Crystal & Space group & Case & measured & Theory & Remark & Surface energy [J/m2] \\
\hline
ceria (CeO2) & - & (111) surface, 9.3 Å film & CeO2 (Fm-3m): mean surface energy = 0.86 J/m² (surface enthalpy, hydrated surface, averaged over facets, calorimetry on nanoparticles) & CHGNet 0.3.0 (machine-learned potential) & - & 0.61 \\
ScInO & R-3m & (10-11) surface, 11.8 Å film & - & DFT (LDA) & doubtful: it includes the strain energy of another functional's geometry & 0.93 \\